Compound  Space group  System  Functional  Remark  Result
Ra2FeTaO6  Fm-3m  Cl substituting for O, 1 in 24  AM05+U  not the ground state  total magnetization of the cell 19 μ_B; maximum spin magnetic moment on a single atom 4.144 μ_B
AlGa2P3  Cm  neutral vacancy on the phosphorus sublattice (V_P) (site 4 of 6), simulation box of 36 atoms  DFT-LDA  doubtful  total magnetization of the cell 0.103 μ_B; maximum spin magnetic moment on a single atom 0.010 μ_B
Ge4SSe2Te  -  phosphorus on the selenium site (P_Se) (site 1 of 2) in a sheet, substituted fraction x = 1/8  r2SCAN meta-GGA  doubtful: it relaxed to a cell whose proportions differ from the given one's by over 8%  total magnetization of the cell 0.500 μ_B; maximum spin magnetic moment on a single atom 0.065 μ_B
NaSrBO3  P21/c  neutral Sr vacancy, 48-atom cell  GGA-PBEsol  -  total magnetization of the cell 1.996 μ_B; maximum spin magnetic moment on a single atom 0.125 μ_B
cubic calcium difluoride  -  rhodium on the calcium site (Rh_Ca), substituted fraction x = 1/8  r2SCAN meta-GGA  -  total magnetization of the cell 3 μ_B; maximum spin magnetic moment on a single atom 2.340 μ_B
Ni8Ca  I4/mmm  neutral vacancy on the nickel sublattice (V_Ni) (next to 1 Ca and 11 Ni), simulation box of 27 atoms  HSE06 hybrid DFT  -  total magnetization of the cell 16.88 μ_B; maximum spin magnetic moment on a single atom 0.897 μ_B
Zn2KBO3Br2  R32  neutral vacancy on the boron sublattice (V_B), simulation box of 36 atoms  r²SCAN+D4  -  total magnetization of the cell 3 μ_B; maximum spin magnetic moment on a single atom 0.785 μ_B
ZnGa2O4  Imma  neutral Zn vacancy, 28-atom cell  HSE06 hybrid DFT  -  total magnetization of the cell 2 μ_B
copper(II) niobate (CuNb2O6)  P-1  gold on the copper site (Au_Cu), substituted fraction x = 1/4  TM  not the ground state  total magnetization of the cell 2 μ_B; maximum spin magnetic moment on a single atom 0.624 μ_B
ZnSnS2  -  indium on the zinc site (In_Zn) in a sheet, substituted fraction x = 1/8  r2SCAN meta-GGA  -  total magnetization of the cell 1 μ_B; maximum spin magnetic moment on a single atom 0.136 μ_B
SrAl2Te4  Cccm  Sb substituting for Te (site 2 of 2), 1 in 24  HSE06+SOC  doubtful: the moment doesn't fit the electron count, so bands are partly filled on this k-mesh  total magnetization of the cell 0.872 μ_B; maximum spin magnetic moment on a single atom 0.414 μ_B; largest single-atom μ_orb (magnitude) 0.015 μ_B
Cu2B2SSe3  C2  arsenic on the sulfur site (As_S), substituted fraction x = 1/4  r²SCAN+D4  doubtful: the moment doesn't fit the electron count, so bands are partly filled on this k-mesh  total magnetization of the cell 0.889 μ_B; maximum spin magnetic moment on a single atom 0.130 μ_B
ordered Sr0.75Ca0.25S  Cmmm  arsenic on the sulfur site (As_S) (next to 1 Ca and 5 Sr), substituted fraction x = 1/16  GGA-PBEsol  -  total magnetization of the cell 1 μ_B; maximum spin magnetic moment on a single atom 0.513 μ_B
Cs3SO4F  P-43m  neutral hydrogen at an interstitial site (H_i), simulation box of 36 atoms  optPBE-vdW  -  total magnetization of the cell 1 μ_B
cadmium indium oxide (CdIn2O4)  I41/amd  sodium on the cadmium site (Na_Cd), substituted fraction x = 1/4  GGA-PBEsol  -  total magnetization of the cell 1 μ_B; maximum spin magnetic moment on a single atom 0.120 μ_B
Co2Ge3O8  C2/m  Al substituting for Ge (site 2 of 2), 1 in 6  GGA-PBEsol  -  total magnetization of the cell 13 μ_B; maximum spin magnetic moment on a single atom 2.579 μ_B